Calculated properties

Compound & System & Functional & Remark & Result \\
\hline
W(100) without adsorbates & one impact of a neutral 15 eV He atom, incident along the normal, on a line that passes 1.46 Å from W at the top and 1.59 Å from W at the top, slab at 0 K, depths below the host's highest atom, negative above it & r²SCAN molecular dynamics & one trajectory, not a mean & kinetic energy of the projectile (at 17.8 fs) 1.40 eV; kinetic energy of the projectile (at 18.4 fs) 1.84 eV; kinetic energy of the projectile (at 37 fs) 3.76 eV; kinetic energy of the projectile (at 56.4 fs) 2.02 eV; kinetic energy of the projectile (at 70.9 fs) 6.24 eV; kinetic energy of the projectile (at 84.9 fs) 7.48 eV \\
Si(100)-(2×1), with one F on each dimer atom & one impact of a neutral 15 eV Ar atom, incident along the normal, aimed at a point 0.1 Å from the highest atom, which is F, on a line that passes 0.11 Å from F 1.5 Å above the top and 0.60 Å from Si at the top, slab at 0 K, depths below the host's highest atom, negative above it & r²SCAN molecular dynamics & the total energy wasn't well conserved; one trajectory, not a mean & kinetic energy of the projectile (at 1.3 fs) 15.01 eV; kinetic energy of the projectile (at 8.9 fs) 14.87 eV; kinetic energy of the projectile (at 16.7 fs) 13.04 eV; kinetic energy of the projectile (at 23.9 fs) 6.12 eV; kinetic energy of the projectile (at 28.5 fs) 2.20 eV; kinetic energy of the projectile (at 70 fs) 0.14 eV \\